Computed values

PET-OMat-S (machine-learned potential) run on PdCo2Ni in P21/m, No. 11 finished: volume per atom = 12.1 Å³ per atom